First-principles data

Compound	Case	Theory	Remark	Result
a-HfO$_{2}$ slab with 6.7 surface OH per nm²	reaction RuCp2 → Ru(C5H5)* + C5H5* (RuCp2 = bis(cyclopentadienyl)ruthenium), surface cell area 1.19 nm²	r²SCAN+rVV10	this method missed its lab check on barriers; a higher saddle may lie on the way; a lower path may exist; crowded by its periodic images; one patch of a glass that a learned potential made; the saddle covers only part of the step; the saddle may be that of another motion	ΔE‡ (from the adsorbed state) 2.75 eV; E$_{TS}$ relative to the separated reactants 1.67 eV
a-SiO$_{2}$ slab with 4.1 surface OH per nm²	reaction SiMe(NMe2)3 → SiC7H21N3(H)* (in which the surface's O-H bond parts, with what it took from the surface in brackets; SiMe(NMe2)3 = tris(dimethylamino)(methyl)silane), surface cell area 1.45 nm²	ωB97M-V//r²SCAN+rVV10	r2SCAN+rVV10 missed its lab check on barriers; one patch of a glass that a learned potential made; the adsorbed and transition states count from slightly different forms of the surface; the reference surface relaxed to a lower form; the slab has a lower form	ΔE‡ (from the adsorbed state) 0.29 eV
H-terminated Si(110) (one H per surface Si atom)	etch step (*Si)(*SiH)2SiH + CF3(g) → (*Si)(*SiH)2Si• + CHF3(g) (CF3• taking H), cell area 1.25 nm²	HSE06-D3(BJ)//r²SCAN+rVV10	this method missed its lab check on barriers; semilocal DFT tends to lower or remove radicals' barriers	intrinsic activation barrier (referenced to the adsorbed reactants) 0.06 eV; TS energy relative to isolated reactants -0.08 eV; reverse barrier from the adsorbed products 1.34 eV; overall activation energy (maximum energy rise from any state to any later state, desorption included) 0.16 eV
amorphous Si$_{3}$N$_{4}$ substrate covered with NH$_{2}$ at 4.3 per nm² and NH at 4.3 per nm²	etch step (*N)2SiF2 + HF(g) + H2O(g) → (*N)SiF3 + *NH + H2O(g) (HF breaking the Si-N back bond, with H2O as the proton's relay; once the site has reacted with 1 HF), attack on the 1.73 Å bond of the Si with pre-reaction bonds to F (1.59, 1.61 Å) and N (1.73, 1.75 Å), in a cell of 1.16 nm²	RPBE//r²SCAN+rVV10	r2SCAN+rVV10 missed its lab check on barriers; its edge-sharing tetrahedra may be unusually reactive; one patch of a glass that a learned potential made; one site of one small amorphous model; the surface is metastable, as it has a lower form	intrinsic activation barrier (referenced to the adsorbed reactants) 1.62 eV; TS energy relative to isolated reactants 1.08 eV; reverse barrier from the adsorbed products 0.86 eV
Cl-covered Si$_{0.5}$Ge$_{0.5}$(100)-(2×1) in which both atoms of every dimer carry one Cl each	reaction Cl* + Si2H6 → SiH3* + SiH3Cl, surface cell area 1.22 nm²	optB88-vdW//r²SCAN+rVV10	r2SCAN+rVV10 missed its lab check on barriers; a lower, reacted state exists; one random arrangement of the alloy	ΔE‡ (from the adsorbed state) 1.70 eV
clean α-MoO$_{3}$(010) surface	ligand transfer O* + TiF4 → O-TiF3* + F*, which hands F to a top Mo atom (originally bonded to 6 O), 1.29 nm² supercell	ωB97M-V//r²SCAN+rVV10	not checked against measurements; a lower path may exist; the slab may be too thin	ΔE‡ relative to the adsorbed state 1.12 eV; transition state energy with respect to the separated reactants 0.65 eV; activation energy of the reverse reaction 0.00 eV; highest overall barrier between any state and a later state on the energy profile 1.12 eV
H-covered (0001) surface of the 4H polytype of SiC, with bilayer steps	reaction SiH2(g) + H* → SiH3* (insertion in a surface bond) at a surface C atom at a step's edge, 2.62 nm² supercell	ωB97M-V//r²SCAN+rVV10	not checked against measurements; a barrierless path may exist	transition-state energy relative to the adsorbed state 0.97 eV; activation energy of the reverse reaction 2.96 eV; energetic span δE, max(E$_{j}$ − E$_{i}$) with state j after state i 0.97 eV
GaF3(01-12) at its fivefold site	ligand transfer F* + AlCl(CH3)2 → CH3* + AlFCl(CH3), which hands CH3 to a top Ga atom (originally bonded to 5 F), 2.01 nm² cell	RPBE//r²SCAN+rVV10	r2SCAN+rVV10 missed its lab check on barriers	ΔE‡ relative to the adsorbed state 0.87 eV; transition state energy with respect to the separated reactants -0.19 eV; reverse barrier from the adsorbed products 0.83 eV; overall energy barrier, desorption included (largest energy rise from any state to any later state) 0.87 eV